Within LDA, Na_Ba in scheelite-type BaMoO4 (space group #88) (substituted fraction x = 1/4) is found to have a net magnetic moment of the simulation cell (spin only) of 0.955 μ_B and a largest on-site spin moment of 0.059 μ_B.
Within HSE06, Ge substituting for Si (4-fold site) in La2Pt4InSi3 (space group C222) (1 in 9) is found to have a density of states N(E) averaged over approximately EF ± 0.4 eV of 0.391 states/eV per atom.
Within r2SCAN, the MgHf2Ir3 (110) surface (space group #123) (4.4 Å thick film) is found to have a vacuum work function of 4.15 eV.
Within r2SCAN+SOC, a neutral Zr vacancy (site 2 of 3) in Zr3Nb4N7 (space group Cm) (42-atom cell) is found to have a density of states N(E) averaged over approximately EF ± 0.4 eV of 0.227 states/eV per atom.
Zr12AlGaO2 (space group #148) was studied in LDA (remark: doubtful: it includes the strain energy of another functional's geometry), where its ΔH_mix relative to Zr6AlO (R-3) and Zr6GaO (R-3) equals 0.455 meV per atom.
Si_Al (site 1 of 4) in Al6As5Sb (space group #25) (substituted fraction x = 1/12) was studied in r2SCAN, where its lattice constant a equals 4.105 Å, its unit cell dimension b equals 12.19 Å, its c equals 5.708 Å, its average distance from the dopant site to its 4 nearest neighbors equals 2.477 Å and its relative change in mean atomic volume equals -0.341 %.
Within HSE06, a 2D slab of SnGeS2Se2 (space group #11) (1L nanosheet) (remark: doubtful) is found to have a conduction-band effective mass of 0.35 m_e.
the Bi2Se3 (0001) surface (space group #167) (6.5 Å thick film) was studied in r2SCAN, where its E_vac − E_VBM equals 5.05 eV.
The (11-20) surface of FeCo2 (space group P-3m1) (7.9 Å film) was studied in r2SCAN, where its specific surface energy equals 2.50 J m-2.
Ge substituting for B in a sheet of AgBSe2 (1 in 8) was studied in r2SCAN (remark: doubtful), where its CBM depth below vacuum equals 4.91 eV.
V_Fr⁰ in FrLiWO4 (space group #82) (calculated in a cell of 28 atoms) was studied in SCAN, where its net magnetic moment of the simulation cell (spin only) equals 1 μ_B and its largest on-site spin moment equals 0.080 μ_B.
Within PBEsol, the FeCo3Ni3 (11-20) surface (space group #160) (3.7 Å thick film) is found to have a vacuum work function of 4.55 eV.
the Co4Pt2Cu (11-20) surface (space group #166) (5.2 Å thick film) was studied in optB88-vdW, where its magnetic moment equals 1.11 μ_B/atom.
The (110) surface of Ti4Nb4Rh (space group I4/mmm) (13.6 Å film) was studied in r2SCAN+D3(BJ), where its density of states N(E) averaged over approximately EF ± 0.2 eV equals 1.253 states/eV per atom.
Within BEEF-vdW, Ga_Sn in SrCaNi4Sn2 (space group #187) (substituted fraction x = 1/8) is found to have a density of states N(E) averaged over approximately EF ± 0.4 eV of 0.660 states/eV per atom.
CsLiSnCl6 (space group #149) was studied in r2SCAN, where its conduction-band effective mass equals 1.23 m_e.